First-principles data

Ni5Rh2Pt2 [C2/m] by r2SCAN meta-GGA => states at Fermi level with spin-orbit coupling 1.01 per eV per atom, cohesive energy with spin-orbit coupling 4.89 eV/atom